r2SCAN predicts that tetragonal BaTiO3 [P4mm] has an a of 3.972 Å, a length of lattice vector c of 4.113 Å, a density of 5.967 g cm⁻³ and an average nearest-neighbour interatomic distance of 2.085 Å. Experiment gives BaTiO3 (P4mm) a = 3.98, c = 4.01 Å (tetragonal perovskite, 298 K) and a density of 6.02 g/cm³ (300 K).
r2SCAN+D3(BJ) gives NS<sub>2</sub>O [P-1, triclinic] (at 6 GPa) an a of 3.645 Å, a b lattice parameter of 7.341 Å, a length of lattice vector c of 9.706 Å, a density of 2.695 g cm⁻³, an average nearest-neighbour interatomic distance of 1.531 Å and a min. O–1NN distance of 1.468 Å.
r2SCAN gives Mg2Cd3Se2Te3 [Imm2] (at 4 GPa) an a of 4.393 Å, a b lattice parameter of 4.390 Å, a length of lattice vector c of 30.55 Å, a density of 5.223 g cm⁻³, an average nearest-neighbour interatomic distance of 2.641 Å and a min. Mg–1NN distance of 2.535 Å.
r2SCAN gives Al<sub>2</sub>SiO<sub>5</sub> [Cmcm, orthorhombic] an a of 3.530 Å, a b lattice parameter of 9.182 Å, a length of lattice vector c of 9.083 Å, a density of 3.656 g cm⁻³, an average nearest-neighbour interatomic distance of 1.774 Å and a mean bond length at the Si site for 6-fold coordination of 1.799 Å. As measured, Al2SiO5 (β) has a density of 3.25 g/cm³.